formula & method & shortest distance across [Å] & interface dipole [eV] \\
\hline
Lu (0001) on Na2O (111) & r²SCAN+rVV10 & 2.01 & 2.97 \\